Relaxed structures from a DFT study of Ni(CH3N(CH3)CH2C(CH3)O) adsorbed on Al-terminated Ni2Al3(10-11)

They can include metastable forms and reference structures, such as a clean host or a free molecule. Learned potentials proposed many of the starting structures, and made any amorphous part.

A slab (Al60C5H11NNi31O), relaxed in rev-vdW-DF2 with the first 50 atoms held:
109
Lattice="11.7163 0 0 -5.5533 10.3166 0 0 0 27.5" pbc="T T F"
Al 5.361 1.13 6
Al 1.908 3.193 6
Al -1.546 5.256 6
Al 6.716 7.32 6
Al 3.262 9.383 6
Al 2.685 0.572 6.108
Al 8.154 1.882 6.054
Al -0.769 2.635 6.108
Al 4.7 3.946 6.054
Al 7.493 4.698 6.108
Al 1.246 6.009 6.054
Al 4.039 6.762 6.108
Al -2.208 8.072 6.054
Al 0.585 8.825 6.108
Al 6.055 10.136 6.054
Ni 9.837 0.777 7.418
Ni 6.383 2.841 7.418
Ni 2.929 4.904 7.418
Ni -0.524 6.967 7.418
Ni -3.978 9.031 7.418
Ni 7.162 0.221 7.528
Ni 3.708 2.284 7.528
Ni 0.254 4.348 7.528
Ni -3.2 6.411 7.528
Ni 5.063 8.474 7.528
Al 2.598 0.427 8.839
Al -0.856 2.49 8.839
Al 7.407 4.553 8.839
Al 3.953 6.617 8.839
Al 0.499 8.68 8.839
Al 5.391 1.179 8.892
Al 8.184 1.932 8.946
Al 1.937 3.243 8.892
Al 4.73 3.995 8.946
Al -1.517 5.306 8.892
Al 1.276 6.059 8.946
Al 6.746 7.369 8.892
Al -2.178 8.122 8.946
Al 3.292 9.433 8.892
Al 6.085 10.185 8.946
Ni 7.074 0.074 10.257
Ni 3.62 2.138 10.257
Ni 0.166 4.201 10.257
Ni -3.287 6.264 10.257
Ni 4.975 8.328 10.257
Ni 0.945 1.582 10.366
Ni 9.207 3.645 10.366
Ni 5.753 5.708 10.366
Ni 2.299 7.771 10.366
Ni -1.155 9.835 10.366
Al 1.21 5.932 11.64
Al -2.255 7.978 11.631
Al 2.634 0.484 11.749
Al 5.439 1.222 11.745
Al 8.097 1.801 11.699
Al -0.856 2.497 11.696
Al 4.644 3.849 11.67
Al 7.42 4.56 11.7
Al 6.782 7.404 11.743
Al 0.513 8.694 11.706
Al 3.322 9.52 11.689
Al 6.005 10.037 11.665
Al 1.95 3.284 11.78
Al -1.485 5.341 11.785
Al 3.979 6.688 11.761
Ni 0.859 1.424 13.117
Ni 5.653 5.54 13.132
Ni -1.275 9.632 13.147
Ni 9.127 3.482 13.213
Ni 2.99 4.968 13.213
Ni -3.944 9.108 13.233
Ni 9.878 0.873 13.294
Ni 6.47 2.913 13.272
Ni -0.464 7.046 13.297
Ni 2.173 7.588 13.27
Al 3.56 9.2 14.289
Al 5.211 1.173 14.383
Al -0.64 2.737 14.442
Al 7.516 4.821 14.445
Al 1.084 5.628 14.404
Al 6.536 7.402 14.416
Al -2.412 7.79 14.407
Al 0.623 8.927 14.443
Al 2.063 3.07 14.507
Al 4.662 3.823 14.546
Al -1.568 5.249 14.506
Al 6.028 10.077 14.521
Al 2.64 0.482 14.62
Al 8.113 1.757 14.632
Al 4.003 6.629 14.599
O 6.218 0.102 15.594
Ni 3.755 2.121 15.934
C 7.226 0.914 16.347
H 3.015 9.522 16.647
H 6.569 2.979 16.733
C 6.505 1.987 17.213
C 2.479 10.295 17.229
N 5.05 1.82 17.529
H -0.54 10.023 17.563
H 8.804 0.545 17.773
H 4.891 3.897 17.937
H 1.85 9.762 17.965
C 4.781 0.543 18.227
H 7.06 2.054 18.172
C 4.662 2.939 18.423
H 3.717 0.501 18.494
H 3.582 2.888 18.624
H 5.389 0.471 19.15
H 5.208 2.877 19.385

A slab (Al60C5H11NNi31O), relaxed in rev-vdW-DF2 with the first 50 atoms held:
109
Lattice="11.7163 0 0 -5.5533 10.3166 0 0 0 27.5" pbc="T T F"
Al 5.361 1.13 6
Al 1.908 3.193 6
Al -1.546 5.256 6
Al 6.716 7.32 6
Al 3.262 9.383 6
Al 2.685 0.572 6.108
Al 8.154 1.882 6.054
Al -0.769 2.635 6.108
Al 4.7 3.946 6.054
Al 7.493 4.698 6.108
Al 1.246 6.009 6.054
Al 4.039 6.762 6.108
Al -2.208 8.072 6.054
Al 0.585 8.825 6.108
Al 6.055 10.136 6.054
Ni 9.837 0.777 7.418
Ni 6.383 2.841 7.418
Ni 2.929 4.904 7.418
Ni -0.524 6.967 7.418
Ni -3.978 9.031 7.418
Ni 7.162 0.221 7.528
Ni 3.708 2.284 7.528
Ni 0.254 4.348 7.528
Ni -3.2 6.411 7.528
Ni 5.063 8.474 7.528
Al 2.598 0.427 8.839
Al -0.856 2.49 8.839
Al 7.407 4.553 8.839
Al 3.953 6.617 8.839
Al 0.499 8.68 8.839
Al 5.391 1.179 8.892
Al 8.184 1.932 8.946
Al 1.937 3.243 8.892
Al 4.73 3.995 8.946
Al -1.517 5.306 8.892
Al 1.276 6.059 8.946
Al 6.746 7.369 8.892
Al -2.178 8.122 8.946
Al 3.292 9.433 8.892
Al 6.085 10.185 8.946
Ni 7.074 0.074 10.257
Ni 3.62 2.138 10.257
Ni 0.166 4.201 10.257
Ni -3.287 6.264 10.257
Ni 4.975 8.328 10.257
Ni 0.945 1.582 10.366
Ni 9.207 3.645 10.366
Ni 5.753 5.708 10.366
Ni 2.299 7.771 10.366
Ni -1.155 9.835 10.366
Al 8.125 1.794 11.648
Al 1.191 5.949 11.646
Al 6.02 10.055 11.641
Al 5.441 1.252 11.681
Al -0.84 2.489 11.707
Al 4.619 3.869 11.67
Al 7.437 4.601 11.716
Al 3.943 6.645 11.714
Al 6.757 7.418 11.746
Al -2.266 7.967 11.659
Al 2.621 0.492 11.766
Al 1.931 3.287 11.814
Al -1.476 5.341 11.757
Al 0.553 8.719 11.765
Al 3.336 9.464 11.782
Ni -1.238 9.663 13.038
Ni 6.442 2.955 13.192
Ni 9.11 3.463 13.203
Ni 5.643 5.542 13.172
Ni -3.936 9.089 13.23
Ni 9.884 0.872 13.276
Ni 0.849 1.345 13.268
Ni 2.983 4.998 13.255
Ni -0.497 7.054 13.265
Ni 2.131 7.585 13.311
Al 5.298 1.175 14.289
Al 7.97 1.657 14.435
Al -0.644 2.777 14.426
Al -1.634 5.295 14.436
Al 1.029 5.601 14.376
Al 4.094 6.884 14.448
Al 6.768 7.261 14.435
Al 5.833 9.773 14.386
Al 2.092 3.007 14.523
Al 4.621 3.796 14.528
Al 7.492 4.707 14.508
Al 3.113 9.427 14.478
Al -2.326 7.917 14.552
Al 2.783 0.269 14.719
Al 0.417 8.835 14.702
Ni 3.785 2.023 15.911
O -2.11 9.096 16.01
C -0.717 9.013 16.517
H -0.891 6.847 16.815
H 6.161 0.367 17.039
C -0.641 7.757 17.383
C -0.319 10.225 17.423
N 4.273 1.032 17.61
H 5.839 2.447 17.838
H 0.382 7.627 17.773
H -2.967 10.087 17.843
H -1.334 7.821 18.243
C 3.087 0.582 18.38
C 4.963 2.087 18.394
H -0.084 9.84 18.44
H 2.395 1.426 18.506
H 4.275 2.927 18.564
H 3.405 0.22 19.377
H 5.291 1.686 19.373

A slab (Al60C5H11NNi31O), relaxed in rev-vdW-DF2 with the first 50 atoms held:
109
Lattice="11.7163 0 0 -5.5533 10.3166 0 0 0 27.5" pbc="T T F"
Al 5.361 1.13 6
Al 1.908 3.193 6
Al -1.546 5.256 6
Al 6.716 7.32 6
Al 3.262 9.383 6
Al 2.685 0.572 6.108
Al 8.154 1.882 6.054
Al -0.769 2.635 6.108
Al 4.7 3.946 6.054
Al 7.493 4.698 6.108
Al 1.246 6.009 6.054
Al 4.039 6.762 6.108
Al -2.208 8.072 6.054
Al 0.585 8.825 6.108
Al 6.055 10.136 6.054
Ni 9.837 0.777 7.418
Ni 6.383 2.841 7.418
Ni 2.929 4.904 7.418
Ni -0.524 6.967 7.418
Ni -3.978 9.031 7.418
Ni 7.162 0.221 7.528
Ni 3.708 2.284 7.528
Ni 0.254 4.348 7.528
Ni -3.2 6.411 7.528
Ni 5.063 8.474 7.528
Al 2.598 0.427 8.839
Al -0.856 2.49 8.839
Al 7.407 4.553 8.839
Al 3.953 6.617 8.839
Al 0.499 8.68 8.839
Al 5.391 1.179 8.892
Al 8.184 1.932 8.946
Al 1.937 3.243 8.892
Al 4.73 3.995 8.946
Al -1.517 5.306 8.892
Al 1.276 6.059 8.946
Al 6.746 7.369 8.892
Al -2.178 8.122 8.946
Al 3.292 9.433 8.892
Al 6.085 10.185 8.946
Ni 7.074 0.074 10.257
Ni 3.62 2.138 10.257
Ni 0.166 4.201 10.257
Ni -3.287 6.264 10.257
Ni 4.975 8.328 10.257
Ni 0.945 1.582 10.366
Ni 9.207 3.645 10.366
Ni 5.753 5.708 10.366
Ni 2.299 7.771 10.366
Ni -1.155 9.835 10.366
Al 8.093 1.807 11.648
Al 4.642 3.869 11.634
Al -2.24 8 11.641
Al 2.624 0.438 11.717
Al -0.826 2.54 11.725
Al 7.412 4.563 11.691
Al -1.507 5.366 11.747
Al 1.167 5.905 11.685
Al 3.967 6.632 11.704
Al 3.335 9.493 11.702
Al 6.025 10.034 11.664
Al 5.402 1.232 11.773
Al 1.97 3.276 11.756
Al 6.776 7.391 11.825
Al 0.515 8.742 11.769
Ni 2.188 7.604 13.094
Ni 9.894 0.878 13.204
Ni 0.838 1.404 13.188
Ni 9.097 3.47 13.196
Ni 5.639 5.511 13.19
Ni 6.437 2.947 13.259
Ni 2.931 4.98 13.267
Ni -0.448 7.034 13.264
Ni -3.918 9.125 13.264
Ni -1.246 9.621 13.284
Al 3.251 9.379 14.332
Al 8.018 1.638 14.437
Al 1.786 3.244 14.449
Al 4.482 3.608 14.376
Al 7.582 4.871 14.415
Al -1.421 5.182 14.409
Al -2.429 7.696 14.367
Al 2.753 0.69 14.453
Al 5.436 1.065 14.462
Al -0.783 2.618 14.526
Al 3.99 6.737 14.452
Al 5.922 9.947 14.497
Al 6.567 7.38 14.573
Al 1.215 5.943 14.702
Al 0.63 8.745 14.695
Ni 4.702 8.394 15.889
O 1.527 6.597 16.341
C 1.058 7.926 16.602
H -1.043 7.335 16.792
H 1.919 9.785 17.316
C -0.265 7.854 17.375
N 3.505 8.421 17.532
C 2.032 8.709 17.531
H -0.64 8.861 17.626
H 3.216 6.334 17.713
H 9.57 0.15 17.799
H 4.839 6.923 18.233
C 3.759 7.131 18.231
H -0.127 7.286 18.316
C 4.16 9.504 18.31
H 5.237 9.299 18.396
H 1.715 8.557 18.588
H 3.4 7.198 19.277
H 3.728 9.562 19.328

A slab (Al60C5H11NNi31O), relaxed in rev-vdW-DF2 with the first 50 atoms held:
109
Lattice="11.7163 0 0 -5.5533 10.3166 0 0 0 27.5" pbc="T T F"
Al 5.361 1.13 6
Al 1.908 3.193 6
Al -1.546 5.256 6
Al 6.716 7.32 6
Al 3.262 9.383 6
Al 2.685 0.572 6.108
Al 8.154 1.882 6.054
Al -0.769 2.635 6.108
Al 4.7 3.946 6.054
Al 7.493 4.698 6.108
Al 1.246 6.009 6.054
Al 4.039 6.762 6.108
Al -2.208 8.072 6.054
Al 0.585 8.825 6.108
Al 6.055 10.136 6.054
Ni 9.837 0.777 7.418
Ni 6.383 2.841 7.418
Ni 2.929 4.904 7.418
Ni -0.524 6.967 7.418
Ni -3.978 9.031 7.418
Ni 7.162 0.221 7.528
Ni 3.708 2.284 7.528
Ni 0.254 4.348 7.528
Ni -3.2 6.411 7.528
Ni 5.063 8.474 7.528
Al 2.598 0.427 8.839
Al -0.856 2.49 8.839
Al 7.407 4.553 8.839
Al 3.953 6.617 8.839
Al 0.499 8.68 8.839
Al 5.391 1.179 8.892
Al 8.184 1.932 8.946
Al 1.937 3.243 8.892
Al 4.73 3.995 8.946
Al -1.517 5.306 8.892
Al 1.276 6.059 8.946
Al 6.746 7.369 8.892
Al -2.178 8.122 8.946
Al 3.292 9.433 8.892
Al 6.085 10.185 8.946
Ni 7.074 0.074 10.257
Ni 3.62 2.138 10.257
Ni 0.166 4.201 10.257
Ni -3.287 6.264 10.257
Ni 4.975 8.328 10.257
Ni 0.945 1.582 10.366
Ni 9.207 3.645 10.366
Ni 5.753 5.708 10.366
Ni 2.299 7.771 10.366
Ni -1.155 9.835 10.366
Al 8.102 1.804 11.635
Al -2.253 8.007 11.641
Al -0.813 2.541 11.748
Al 1.986 3.3 11.698
Al 4.648 3.864 11.666
Al 7.408 4.566 11.693
Al 1.2 5.907 11.681
Al 0.503 8.714 11.713
Al 3.313 9.489 11.728
Al 6.013 10.047 11.651
Al 2.631 0.481 11.773
Al 5.413 1.238 11.76
Al -1.497 5.364 11.751
Al 4 6.672 11.778
Al 6.779 7.4 11.768
Ni 9.115 3.474 13.141
Ni 2.212 7.634 13.102
Ni 9.869 0.841 13.212
Ni 0.834 1.392 13.225
Ni 2.981 4.977 13.185
Ni 5.641 5.513 13.226
Ni 6.436 2.944 13.252
Ni -0.452 7.038 13.261
Ni -3.944 9.082 13.278
Ni -1.29 9.661 13.251
Al 1.637 3.342 14.314
Al 5.485 1.061 14.445
Al 8.043 1.681 14.43
Al 7.612 4.816 14.423
Al -1.347 5.12 14.432
Al -2.417 7.663 14.383
Al 3.278 9.33 14.413
Al 6.577 7.328 14.473
Al 0.627 8.837 14.474
Al 5.891 9.913 14.462
Al 2.597 0.518 14.62
Al -0.861 2.531 14.586
Al 4.554 3.666 14.553
Al 1.235 6.022 14.628
Al 3.949 6.658 14.728
O 4.532 2.076 15.693
Ni 2.862 4.732 15.762
C 3.407 1.336 16.363
H -0.854 9.915 16.712
H 1.483 2.304 16.828
C 2.505 2.254 17.242
C 4.062 0.301 17.274
N 2.91 3.675 17.471
H 4.987 3.269 17.632
H 0.895 4.268 17.772
H -2.268 10.021 17.779
H 4.691 0.779 18.048
H 2.417 1.776 18.241
C 4.193 3.75 18.212
C 1.855 4.307 18.304
H 4.448 4.806 18.372
H 2.121 5.356 18.486
H 4.094 3.242 19.191
H 1.763 3.776 19.272

A slab (Al60C5H11NNi31O), relaxed in rev-vdW-DF2 with the first 50 atoms held:
109
Lattice="11.7163 0 0 -5.5533 10.3166 0 0 0 27.5" pbc="T T F"
Al 5.361 1.13 6
Al 1.908 3.193 6
Al -1.546 5.256 6
Al 6.716 7.32 6
Al 3.262 9.383 6
Al 2.685 0.572 6.108
Al 8.154 1.882 6.054
Al -0.769 2.635 6.108
Al 4.7 3.946 6.054
Al 7.493 4.698 6.108
Al 1.246 6.009 6.054
Al 4.039 6.762 6.108
Al -2.208 8.072 6.054
Al 0.585 8.825 6.108
Al 6.055 10.136 6.054
Ni 9.837 0.777 7.418
Ni 6.383 2.841 7.418
Ni 2.929 4.904 7.418
Ni -0.524 6.967 7.418
Ni -3.978 9.031 7.418
Ni 7.162 0.221 7.528
Ni 3.708 2.284 7.528
Ni 0.254 4.348 7.528
Ni -3.2 6.411 7.528
Ni 5.063 8.474 7.528
Al 2.598 0.427 8.839
Al -0.856 2.49 8.839
Al 7.407 4.553 8.839
Al 3.953 6.617 8.839
Al 0.499 8.68 8.839
Al 5.391 1.179 8.892
Al 8.184 1.932 8.946
Al 1.937 3.243 8.892
Al 4.73 3.995 8.946
Al -1.517 5.306 8.892
Al 1.276 6.059 8.946
Al 6.746 7.369 8.892
Al -2.178 8.122 8.946
Al 3.292 9.433 8.892
Al 6.085 10.185 8.946
Ni 7.074 0.074 10.257
Ni 3.62 2.138 10.257
Ni 0.166 4.201 10.257
Ni -3.287 6.264 10.257
Ni 4.975 8.328 10.257
Ni 0.945 1.582 10.366
Ni 9.207 3.645 10.366
Ni 5.753 5.708 10.366
Ni 2.299 7.771 10.366
Ni -1.155 9.835 10.366
Al 8.098 1.803 11.633
Al 1.211 5.938 11.642
Al 5.999 10.058 11.647
Al 2.632 0.48 11.733
Al -0.845 2.498 11.69
Al 1.948 3.308 11.735
Al 4.621 3.836 11.705
Al 7.413 4.562 11.69
Al 6.781 7.421 11.722
Al -2.246 7.971 11.671
Al 0.517 8.69 11.712
Al 5.426 1.209 11.757
Al -1.486 5.332 11.818
Al 3.963 6.669 11.75
Al 3.307 9.485 11.768
Ni 5.633 5.555 13.121
Ni 0.844 1.4 13.207
Ni 9.108 3.444 13.176
Ni -3.927 9.122 13.204
Ni -1.268 9.652 13.201
Ni 9.893 0.888 13.258
Ni 6.385 2.919 13.262
Ni 3.013 4.973 13.253
Ni -0.461 7.062 13.265
Ni 2.197 7.571 13.269
Al 5.197 1.22 14.446
Al 7.927 1.55 14.374
Al -0.655 2.809 14.411
Al 2.099 3.102 14.383
Al 7.48 4.674 14.4
Al 1.04 5.628 14.368
Al 6.707 7.307 14.369
Al 0.648 8.964 14.446
Al 5.91 9.877 14.43
Al 2.653 0.515 14.55
Al -2.35 7.859 14.512
Al 3.322 9.339 14.453
Al -1.658 5.304 14.564
Al 4.016 6.71 14.667
Al 4.728 3.958 14.78
Ni 8.175 6.249 15.896
O 4.31 6.261 16.367
C 4.69 4.909 16.663
H 2.62 4.243 16.914
H 6.404 3.85 17.473
C 3.561 4.273 17.487
N 7.047 5.852 17.539
H 5.728 7.507 17.47
C 5.936 4.841 17.6
H 3.805 3.241 17.789
H 7.396 7.883 18.044
H 8.518 4.406 18.06
C 6.571 7.157 18.074
H 3.376 4.876 18.397
C 8.124 5.358 18.438
H -2.777 6.095 18.476
H 5.577 4.891 18.654
H 6.238 7.03 19.122
H 7.731 5.212 19.463
